Simulation summary

V_O near the a-HfO2/a-SiO2 interface, model 2, 0.3 Å into the amorphous HfO2 from interface 1, total charge 0, reaction: the O vacancy + H2 → 2 H on its cations by r²SCAN (remark: one path at one site in one model; the H2 is bound to the site; may include a change elsewhere in the stack; the start was held apart, and is no minimum; a doubtful saddle; no saddle lies above both ends; only H's modes are counted; not checked against measurements) → ZPE(TS) − ZPE(initial state), H isotope 0.000 eV, zero-point correction to the forward migration or reaction barrier for ²H 0.000 eV, ΔZPE of the reverse barrier with hydrogen 0.019 eV, ΔZPE of the reverse barrier with deuterium 0.014 eV, ΔE_ZPE (reaction, H) -0.019 eV, zero-point energy correction to the reaction energy, with deuterium -0.014 eV
a Si dangling bond (backed by two O and one Si) near the interface of SiO2 on Si(001) (model 2), 0.9 Å into the amorphous SiO2 from interface 1, total charge +1, reaction: Si-H → bare Si + H on a nearby anion by r²SCAN (remark: one path at one site in one model; only H's modes are counted; the same calculation in HSE06 missed its lab check) → ZPE(TS) − ZPE(initial state), H isotope -0.104 eV, zero-point correction to the forward migration or reaction barrier for ²H -0.073 eV, ΔZPE of the reverse barrier with hydrogen -0.146 eV, ΔZPE of the reverse barrier with deuterium -0.103 eV, ΔE_ZPE (reaction, H) 0.042 eV, zero-point energy correction to the reaction energy, with deuterium 0.030 eV
an O vacancy near the interface of Al2O3 on In0.5Ga0.5As(110), 0.3 Å into the amorphous Al2O3 from interface 1, the upper (110) face of In0.5Ga0.5As against Al2O3, total charge +1, reaction: H in the O vacancy → the vacancy + H on a nearby anion by r²SCAN (remark: one path at one site in one model; may include a change elsewhere in the stack; more than one step, with one saddle converged; the products have a lower arrangement; only H's modes are counted; not checked against measurements) → ZPE(TS) − ZPE(initial state), H isotope -0.090 eV, zero-point correction to the forward migration or reaction barrier for ²H -0.063 eV, ΔZPE of the reverse barrier with hydrogen -0.121 eV, ΔZPE of the reverse barrier with deuterium -0.085 eV, ΔE_ZPE (reaction, H) 0.031 eV, zero-point energy correction to the reaction energy, with deuterium 0.022 eV